Calculated properties

Calculations on Mg$_{3}$Sc$_{4}$Ti (P4/mmm, No. 123) with PET-OMat-S (machine-learned potential) yield a ΔE$_{f}$ of 0.00 eV atom⁻¹. Calculations on V4CN (P-3m1) with HSE06 hybrid DFT yield a mean density of states in a window of roughly ±0.2 eV centred on E$_{F}$ of 0.430 states/eV per atom. With r2SCAN meta-GGA, we obtain for Ba$_{2}$MnZn$_{2}$As$_{2}$O$_{2}$ (I4/mmm, No. 139) (-1% biaxial strain in the (001) plane) an a of 4.180 Å, a lattice parameter c of 19.68 Å, a ρ of 6.201 g/cm3, a mean nearest-neighbour distance of 2.446 Å, a shortest Mn–neighbor distance in the first coordination shell of 2.090 Å and a maximum distance from Mn to its first-shell neighbors of 2.090 Å. When unstrained Ba2MnZn2As2O2 (Sr2Mn2As2O2 type, I4/mmm) is measured, a = 4.243, c = 19.509 Å (neutron diffraction). Calculations on silicon mononitride (SiN) (Pnnm, No. 58) with GGA-PBEsol yield an average volume per atom of 12.5 Å^3/atom. Calculations on CuZn2Ge (Pmm2) with HSE06 hybrid DFT (remark: without LO-TO splitting) yield a highest phonon wavenumber at q = 0 (without LO–TO splitting) of 209 cm⁻¹. With HSE06 hybrid DFT, we obtain for AuAlS$_{2}$ (P2/c, No. 13) a ΔE$_{f}$ of -0.79 eV atom⁻¹. Calculations on CsRbCd$_{2}$P$_{2}$ (P4mm, No. 99) (+0.8% biaxial strain in the (001) plane) with mTASK yield a calculated energy gap of 1.28 eV. Calculations on La$_{3}$Bi$_{6}$SbAs$_{2}$ (C2/m, No. 12) with HISS+SOC yield a mean density of states in a window of roughly ±0.4 eV centred on E$_{F}$ of 0.500 states/eV per atom. With r2SCAN meta-GGA, we obtain for CdTi$_{2}$Mo (P4/mmm, No. 123) (on the lattice of MgTi2Mo) a mean density of states in a window of roughly ±0.2 eV centred on E$_{F}$ of 0.925 states/eV per atom, a mean magnitude of the group velocity on the Fermi surface of 2.926 10⁵ m/s, a direction-averaged Drude plasma frequency of 3.833 eV, a Drude plasma frequency for light polarized in the basal plane of 3.833 eV, a direction-averaged ρλ of 11.57 10⁻¹⁶ Ω m² and a ρ$_{0λ}$ within the basal plane of 11.30 10⁻¹⁶ Ω m². With PET-OMat-S (machine-learned potential), we obtain for Na$_{4}$Cd$_{2}$S$_{2}$TeSe (Cm, No. 8) a VRH shear modulus G of 12.92 GPa, a Hill Young's modulus E$_{H}$ of 33.43 GPa, a maximum zone-centre phonon frequency ω$_{max}$ of the modelled cell of 264.1 cm⁻¹, a Hill-averaged Poisson ratio of 0.293, a v$_{L}$ (polycrystal) of 3.423 km s⁻¹ and an isotropic aggregate V$_{S}$ of 1.851 km s⁻¹. Calculations on wurtzite zinc(II) sulfide (P6$_{3}$mc, No. 186) (+2.4% uniaxial strain along [11-20], other dimensions held) with r2SCAN meta-GGA yield a calculated energy gap of 2.65 eV. Measurements on unstrained ZnS (2H, P63mc) find a band gap of 3.91 eV (2 K, gap at Gamma). Calculations on Ti$_{2}$RuB$_{2}$ (P4/mbm, No. 127) with TPSS yield an average volume per atom of 10.8 Å^3/atom. With BLYP, we obtain for Sr$_{2}$YLaIr (P4/mmm, No. 123) a lowest zone-center optical phonon frequency (negative if imaginary) of 38.23 cm⁻¹. Calculations on WRhNi$_{4}$ (F-43m, No. 216) with SevenNet-0 (machine-learned potential) yield an average volume per atom of 11.9 Å^3/atom. Calculations on CsTlPb$_{2}$Cl$_{6}$ (R3, No. 146) with r2SCAN meta-GGA yield a ΔE$_{f}$ of -1.54 eV atom⁻¹. Calculations on WGe (P2$_{1}$3, No. 198) (-4.5% uniaxial strain along [111], other dimensions held) with SevenNet-l3i5 (machine-learned potential) (remark: without LO-TO splitting) yield a highest phonon wavenumber at q = 0 (without LO–TO splitting) of 266 cm⁻¹.